Relaxed structures from a DFT study of these cases:
- the H-O pair (interstitial H and interstitial O) in Rh (Fm-3m); 108-site supercell
- interstitial H in Rh (Fm-3m); 108-site supercell
- interstitial O in Rh (Fm-3m); 108-site supercell

They can include metastable forms, forms that only their symmetry keeps from distorting, and reference structures, such as a clean host or a free molecule. Many lattices were held, and may come from another functional. Learned potentials proposed many of the starting structures, and made any amorphous part.

A supercell with interstitial H and interstitial O (1 H, 1 O and 108 Rh atoms), relaxed in r2SCAN:
110
Lattice="0 -11.4155 0 -11.4155 0 0 0 0 -11.4155" pbc="T T T"
Rh -9.497 -9.527 -11.402
Rh -5.706 -9.516 -11.413
Rh -7.601 -7.609 -11.404
Rh -3.818 -7.603 -11.409
Rh -9.465 -5.66 -11.396
Rh -5.71 -5.7 -11.412
Rh -1.916 -5.692 -11.402
Rh -11.414 -3.796 -11.404
Rh -7.601 -3.795 -11.41
Rh -3.813 -3.798 -11.412
Rh -9.506 -1.905 -11.412
Rh -5.717 -1.912 -11.412
Rh -1.905 -1.901 -11.413
Rh -11.408 -0.012 -11.409
Rh -7.603 -0.008 -11.412
Rh -3.851 -0.046 -11.407
Rh -2.061 -9.671 -11.257
Rh -11.269 -7.464 -11.242
Rh -11.408 -9.519 -9.5
Rh -7.603 -9.516 -9.505
Rh -3.851 -9.521 -9.467
Rh -9.465 -7.604 -9.466
Rh -5.71 -7.61 -9.507
Rh -1.909 -7.603 -9.5
Rh -11.409 -5.66 -9.466
Rh -7.597 -5.701 -9.504
Rh -3.809 -5.706 -9.51
Rh -9.506 -3.791 -9.504
Rh -5.709 -3.803 -9.508
Rh -1.906 -3.798 -9.505
Rh -7.609 -1.904 -9.508
Rh -3.813 -1.913 -9.505
Rh 0.001 -1.905 -9.507
Rh -9.511 -0.003 -9.51
Rh -5.719 -0.008 -9.505
Rh -1.911 -0.046 -9.467
Rh -9.506 -9.516 -7.608
Rh -5.717 -9.516 -7.601
Rh -1.905 -9.516 -7.612
Rh -7.599 -7.608 -7.602
Rh -3.811 -7.61 -7.608
Rh 0.001 -7.61 -7.609
Rh -9.506 -5.701 -7.601
Rh -5.709 -5.705 -7.61
Rh -1.906 -5.7 -7.608
Rh -11.413 -3.794 -7.602
Rh -7.608 -3.803 -7.607
Rh -3.81 -3.803 -7.609
Rh -9.51 -1.903 -7.61
Rh -5.711 -1.906 -7.607
Rh -1.906 -1.912 -7.601
Rh -7.609 -0.005 -7.609
Rh -3.813 -0.008 -7.599
Rh 0.001 -0.006 -7.608
Rh -11.414 -9.524 -5.717
Rh -7.601 -9.519 -5.717
Rh -3.813 -9.516 -5.715
Rh -9.5 -7.61 -5.717
Rh -5.717 -7.608 -5.719
Rh -1.914 -7.609 -5.717
Rh -7.608 -5.704 -5.71
Rh -3.814 -5.701 -5.722
Rh 0 -5.695 -5.717
Rh -9.51 -3.803 -5.71
Rh -5.711 -3.803 -5.71
Rh -1.908 -3.795 -5.717
Rh -11.413 -1.911 -5.719
Rh -7.608 -1.905 -5.71
Rh -3.81 -1.904 -5.71
Rh -9.506 -0.009 -5.722
Rh -5.709 -0.005 -5.71
Rh -1.906 -0.008 -5.715
Rh -9.465 -9.533 -3.853
Rh -3.852 -7.604 -3.853
Rh -0.013 -7.624 -3.888
Rh -1.922 -5.66 -3.853
Rh -11.409 -0.047 -3.853
Rh -5.71 -9.516 -3.812
Rh -1.916 -9.527 -3.821
Rh -7.601 -7.61 -3.818
Rh -9.503 -5.698 -3.815
Rh -5.718 -5.701 -3.812
Rh -7.608 -3.803 -3.808
Rh -3.814 -3.791 -3.812
Rh 0 -3.796 -3.818
Rh -9.506 -1.912 -3.812
Rh -5.709 -1.903 -3.808
Rh -1.906 -1.905 -3.812
Rh -7.597 -0.009 -3.812
Rh -3.809 -0.003 -3.807
H -11.102 -7.297 -2.216
Rh -11.269 -9.686 -2.049
Rh -2.076 -7.464 -2.049
Rh -7.601 -9.524 -1.904
Rh -3.818 -9.519 -1.91
Rh -9.43 -7.624 -1.889
Rh -5.709 -7.61 -1.903
Rh -7.601 -5.695 -1.903
Rh -3.852 -5.66 -1.909
Rh -0.013 -5.625 -1.889
Rh -9.5 -3.796 -1.903
Rh -5.717 -3.794 -1.905
Rh -1.914 -3.796 -1.904
Rh -7.599 -1.911 -1.905
Rh -3.811 -1.905 -1.903
Rh 0.001 -1.904 -1.903
Rh -9.465 -0.047 -1.909
Rh -5.71 -0.006 -1.903
Rh -1.909 -0.012 -1.91
O -0.958 -8.569 -0.944

A supercell with interstitial H and interstitial O (1 H, 1 O and 108 Rh atoms), relaxed in r2SCAN:
110
Lattice="0 -11.4155 0 -11.4155 0 0 0 0 -11.4155" pbc="T T T"
Rh -9.491 -9.528 -11.413
Rh -9.458 -5.653 -11.413
Rh -1.917 -5.686 -11.413
O -0.96 -8.57 -10.454
Rh -7.607 -9.514 -9.51
Rh -3.82 -9.52 -9.506
Rh -9.496 -7.603 -9.502
Rh -5.708 -7.609 -9.514
Rh -11.409 -5.69 -9.502
Rh -7.603 -5.701 -9.51
Rh -3.851 -5.663 -9.504
Rh -9.506 -3.798 -9.51
Rh -5.716 -3.795 -9.508
Rh -1.903 -3.802 -9.51
Rh -7.6 -1.911 -9.508
Rh -3.811 -1.906 -9.511
Rh 0.001 -1.903 -9.514
Rh -9.468 -0.045 -9.504
Rh -5.712 -0.006 -9.511
Rh -1.909 -0.014 -9.506
Rh -11.261 -9.669 -9.356
Rh -2.058 -7.456 -9.356
Rh -9.467 -9.522 -7.567
Rh -5.712 -9.514 -7.605
Rh -1.911 -9.521 -7.6
Rh -11.41 -7.605 -7.599
Rh -7.604 -7.609 -7.604
Rh -3.851 -7.603 -7.567
Rh -9.51 -5.705 -7.609
Rh -5.719 -5.703 -7.604
Rh -1.911 -5.662 -7.567
Rh -11.414 -3.799 -7.604
Rh -7.609 -3.804 -7.606
Rh -3.812 -3.794 -7.604
Rh -9.508 -1.914 -7.604
Rh -5.709 -1.903 -7.607
Rh -1.904 -1.907 -7.605
Rh -11.409 -0.046 -7.567
Rh -7.599 -0.007 -7.604
Rh -3.807 -0.002 -7.61
Rh -7.599 -9.516 -5.701
Rh -3.813 -9.515 -5.706
Rh 0 -9.521 -5.712
Rh -9.502 -7.61 -5.708
Rh -5.717 -7.607 -5.698
Rh -1.91 -7.61 -5.712
Rh -7.608 -5.704 -5.708
Rh -3.813 -5.701 -5.698
Rh 0 -5.696 -5.708
Rh -9.509 -3.803 -5.708
Rh -5.71 -3.804 -5.707
Rh -1.906 -3.794 -5.701
Rh -11.412 -1.911 -5.698
Rh -7.609 -1.905 -5.707
Rh -3.809 -1.904 -5.708
Rh -9.506 -0.008 -5.698
Rh -5.709 -0.004 -5.708
Rh -1.905 -0.008 -5.706
Rh -11.411 -7.606 -3.861
Rh -9.499 -9.522 -3.816
Rh -5.717 -9.518 -3.815
Rh -1.913 -9.523 -3.816
Rh -7.601 -7.607 -3.815
Rh -3.813 -7.61 -3.813
Rh -9.499 -5.694 -3.821
Rh -5.709 -5.704 -3.806
Rh -1.912 -5.694 -3.816
Rh -11.413 -3.796 -3.815
Rh -7.607 -3.802 -3.809
Rh -3.811 -3.803 -3.807
Rh -9.509 -1.904 -3.806
Rh -5.71 -1.905 -3.809
Rh -1.907 -1.912 -3.815
Rh -7.608 -0.006 -3.807
Rh -3.814 -0.009 -3.818
Rh 0 -0.008 -3.813
H -0.065 -7.675 -2.038
Rh -11.409 -9.562 -1.91
Rh -7.604 -9.517 -1.908
Rh -3.852 -9.526 -1.947
Rh -9.44 -7.6 -1.938
Rh -5.711 -7.609 -1.908
Rh -1.951 -7.604 -1.91
Rh -7.597 -5.698 -1.908
Rh -3.809 -5.702 -1.905
Rh -11.405 -5.635 -1.938
Rh -9.503 -3.792 -1.908
Rh -5.709 -3.804 -1.907
Rh -1.906 -3.799 -1.908
Rh -7.609 -1.904 -1.907
Rh -3.813 -1.915 -1.91
Rh 0.001 -1.906 -1.908
Rh -9.507 -0.004 -1.905
Rh -5.72 -0.008 -1.91
Rh -1.916 -0.046 -1.947
Rh -2.061 -9.671 -0.148
Rh -11.254 -7.449 -0.112
Rh -5.709 -9.515 -0.001
Rh -7.608 -7.61 0.001
Rh -3.82 -7.604 -0.002
Rh -5.712 -5.701 -0.001
Rh -7.597 -3.792 -0.002
Rh -3.812 -3.799 -0.001
Rh 0.001 -3.803 0.001
Rh -9.506 -1.906 -0.001
Rh -5.716 -1.911 -0.003
Rh -1.905 -1.904 -0.001
Rh -11.409 -0.015 -0.002
Rh -7.604 -0.007 -0.001
Rh -3.851 -0.046 -0.007

A supercell with interstitial H and interstitial O (1 H, 1 O and 108 Rh atoms), relaxed in r2SCAN:
110
Lattice="0 -11.4155 0 -11.4155 0 0 0 0 -11.4155" pbc="T T T"
Rh -5.696 -9.508 -11.409
Rh -1.912 -9.52 -11.407
Rh -7.602 -7.598 -11.406
Rh -3.804 -7.605 -11.411
Rh -0.044 -7.567 -11.364
Rh -9.506 -5.698 -11.407
Rh -5.702 -5.702 -11.413
Rh -1.918 -5.692 -11.404
Rh -7.607 -3.803 -11.414
Rh -3.798 -3.812 -11.411
Rh -0.005 -3.807 -11.411
Rh -9.518 -1.914 -11.409
Rh -5.665 -1.946 -11.409
Rh -1.908 -1.908 -11.413
Rh -3.807 -0.003 -11.414
Rh -0.012 -0.009 -11.406
Rh -9.659 -9.367 -11.251
Rh -7.457 -0.153 -11.262
Rh -7.602 -9.507 -9.499
Rh -3.803 -9.512 -9.505
Rh -0.046 -9.508 -9.467
Rh -9.518 -7.564 -9.467
Rh -5.706 -7.609 -9.511
Rh -1.919 -7.604 -9.502
Rh -7.607 -5.703 -9.506
Rh -3.807 -5.706 -9.507
Rh -0.006 -5.691 -9.502
Rh -9.514 -3.807 -9.505
Rh -5.702 -3.815 -9.506
Rh -1.905 -3.804 -9.507
Rh -7.603 -1.946 -9.469
Rh -3.795 -1.909 -9.506
Rh -0.002 -1.904 -9.511
Rh -9.519 -0.008 -9.499
Rh -5.665 -0.007 -9.469
Rh -1.907 -0.003 -9.506
Rh -9.513 -9.513 -7.61
Rh -5.703 -9.511 -7.607
Rh -1.913 -9.511 -7.601
Rh -7.609 -7.605 -7.607
Rh -3.805 -7.606 -7.609
Rh -0.006 -7.604 -7.599
Rh -9.515 -5.697 -7.601
Rh -5.704 -5.707 -7.609
Rh -1.906 -5.704 -7.607
Rh -7.606 -3.814 -7.602
Rh -3.804 -3.806 -7.608
Rh -0.004 -3.805 -7.609
Rh -9.515 -1.908 -7.607
Rh -5.702 -1.908 -7.6
Rh -1.903 -1.906 -7.609
Rh -7.609 -0.001 -7.61
Rh -3.797 -0.004 -7.602
Rh -0.006 -0.002 -7.607
Rh -7.607 -9.512 -5.711
Rh -3.797 -9.51 -5.719
Rh -0.005 -9.516 -5.714
Rh -9.51 -7.605 -5.714
Rh -5.701 -7.604 -5.719
Rh -1.907 -7.607 -5.711
Rh -7.605 -5.698 -5.719
Rh -3.805 -5.705 -5.711
Rh -0.004 -5.704 -5.711
Rh -9.516 -3.813 -5.719
Rh -5.704 -3.805 -5.709
Rh -1.905 -3.805 -5.711
Rh -7.609 -1.908 -5.713
Rh -3.805 -1.906 -5.709
Rh -0.006 -1.909 -5.719
Rh -9.513 -0.003 -5.711
Rh -5.702 -0.002 -5.713
Rh -1.912 -0.006 -5.719
Rh -5.663 -9.507 -3.851
Rh -7.599 -7.567 -3.852
Rh -9.519 -1.947 -3.851
Rh -0.044 -0.011 -3.852
Rh -9.51 -9.516 -3.827
Rh -1.914 -9.521 -3.819
Rh -3.796 -7.604 -3.815
Rh -0.001 -7.609 -3.845
Rh -9.505 -5.696 -3.819
Rh -5.701 -5.695 -3.812
Rh -1.911 -5.699 -3.816
Rh -7.607 -3.807 -3.811
Rh -3.806 -3.804 -3.809
Rh -0.006 -3.814 -3.815
Rh -5.706 -1.904 -3.807
Rh -1.915 -1.909 -3.812
Rh -7.602 -0.008 -3.818
Rh -3.803 -0.003 -3.811
Rh -7.453 -9.363 -2.058
Rh -9.663 -0.158 -2.058
Rh -3.807 -9.516 -1.903
Rh -0.013 -9.549 -1.909
H -11.399 -7.626 -1.902
Rh -9.476 -7.597 -1.909
Rh -5.663 -7.566 -1.91
Rh -1.942 -7.606 -1.903
Rh -7.605 -5.702 -1.903
Rh -3.798 -5.695 -1.905
Rh -0.004 -5.668 -1.903
Rh -9.51 -3.804 -1.903
Rh -5.702 -3.808 -1.904
Rh -1.915 -3.812 -1.905
Rh -7.603 -1.915 -1.909
Rh -3.802 -1.908 -1.904
Rh -0.045 -1.947 -1.91
Rh -5.696 -0.007 -1.909
Rh -1.908 -0.005 -1.903
O -8.561 -10.464 -0.953

A supercell with interstitial H and interstitial O (1 H, 1 O and 108 Rh atoms), relaxed in r2SCAN:
110
Lattice="0 -11.4155 0 -11.4155 0 0 0 0 -11.4155" pbc="T T T"
Rh -9.499 -9.52 -11.409
Rh -5.71 -9.514 -11.414
Rh -7.606 -7.609 -11.413
Rh -3.828 -7.602 -11.397
Rh -9.454 -5.662 -11.393
Rh -5.715 -5.699 -11.411
Rh -1.915 -5.691 -11.402
Rh -7.598 -3.792 -11.408
Rh -3.812 -3.798 -11.412
Rh 0 -3.788 -11.397
Rh -9.504 -1.902 -11.412
Rh -5.716 -1.909 -11.411
Rh -1.904 -1.9 -11.413
Rh -11.409 -0.012 -11.41
Rh -7.605 -0.004 -11.413
Rh -3.848 -0.043 -11.408
Rh -2.052 -9.668 -11.26
Rh -11.258 -7.455 -11.261
Rh -11.409 -9.519 -9.501
Rh -7.605 -9.515 -9.508
Rh -3.848 -9.52 -9.47
Rh -9.468 -7.603 -9.468
Rh -5.712 -7.609 -9.507
Rh -1.906 -7.604 -9.502
Rh -11.408 -5.663 -9.467
Rh -7.597 -5.701 -9.502
Rh -3.807 -5.705 -9.509
Rh -9.505 -3.791 -9.502
Rh -5.709 -3.803 -9.508
Rh -1.904 -3.799 -9.504
Rh -11.413 -1.904 -9.504
Rh -7.608 -1.901 -9.508
Rh -3.811 -1.913 -9.506
Rh -9.511 -0.001 -9.512
Rh -5.717 -0.006 -9.507
Rh -1.909 -0.044 -9.469
Rh -9.504 -9.517 -7.611
Rh -5.716 -9.517 -7.604
Rh -1.904 -9.516 -7.613
Rh -7.6 -7.608 -7.605
Rh -3.811 -7.611 -7.609
Rh 0.001 -7.61 -7.61
Rh -9.507 -5.701 -7.599
Rh -5.709 -5.704 -7.611
Rh -1.903 -5.703 -7.606
Rh -11.413 -3.795 -7.601
Rh -7.609 -3.802 -7.607
Rh -3.81 -3.803 -7.611
Rh -9.509 -1.904 -7.609
Rh -5.71 -1.904 -7.609
Rh -1.906 -1.911 -7.602
Rh -11.413 -0.008 -7.609
Rh -7.608 -0.005 -7.612
Rh -3.811 -0.006 -7.6
Rh -7.598 -9.52 -5.721
Rh -3.812 -9.517 -5.715
Rh 0 -9.532 -5.725
Rh -9.493 -7.611 -5.727
Rh -5.723 -7.609 -5.722
Rh -1.907 -7.614 -5.715
Rh -11.413 -5.701 -5.713
Rh -7.61 -5.704 -5.71
Rh -3.824 -5.704 -5.73
Rh -9.51 -3.805 -5.708
Rh -5.713 -3.801 -5.711
Rh -1.907 -3.792 -5.721
Rh -11.413 -1.912 -5.718
Rh -7.609 -1.905 -5.711
Rh -3.81 -1.902 -5.71
Rh -9.505 -0.011 -5.722
Rh -5.709 -0.005 -5.71
Rh -1.904 -0.009 -5.714
Rh -9.454 -9.535 -3.851
Rh -11.346 -7.678 -3.88
Rh -3.862 -7.609 -3.861
Rh -1.973 -5.632 -3.881
Rh -11.408 -0.046 -3.85
Rh -5.715 -9.517 -3.813
Rh -1.915 -9.526 -3.822
Rh -7.605 -7.609 -3.811
Rh -9.505 -5.703 -3.81
Rh -5.721 -5.701 -3.812
Rh -11.413 -3.8 -3.812
Rh -7.61 -3.802 -3.809
Rh -3.824 -3.783 -3.809
Rh -9.507 -1.914 -3.812
Rh -5.709 -1.902 -3.809
Rh -1.903 -1.907 -3.81
Rh -7.597 -0.011 -3.812
Rh -3.807 -0.003 -3.808
H -0.857 -6.611 -2.902
Rh -11.258 -9.668 -2.058
Rh -2.129 -7.497 -2.016
Rh -7.606 -9.516 -1.904
Rh -3.828 -9.532 -1.91
Rh -9.488 -7.61 -1.903
Rh -5.71 -7.609 -1.904
Rh -7.605 -5.701 -1.904
Rh -3.862 -5.652 -1.904
Rh -9.493 -3.786 -1.902
Rh -5.723 -3.791 -1.904
Rh -1.907 -3.798 -1.899
Rh -7.6 -1.908 -1.905
Rh -3.811 -1.904 -1.902
Rh 0.001 -1.903 -1.903
Rh -9.468 -0.045 -1.909
Rh -5.712 -0.006 -1.904
Rh -1.906 -0.011 -1.909
Rh -11.346 -5.633 -1.835
O -0.942 -8.565 -0.948
